SiC (F-43m), temperature: 300, grain: 20; Boltzmann equation in PET-MAD, on a structure that the potential relaxed and DFT didn't; average lattice thermal conductivity at 300 K for a grain size of 20 nm (BTE, machine-learning potential): 36.16 W/mK